Computed values

Within rMS-RPBEl, orthorhombic TaVWSi6 (1 1 0) in Fmm2, orthorhombic (7.9 Å film) is found to have a workfunction of 4.63 eV.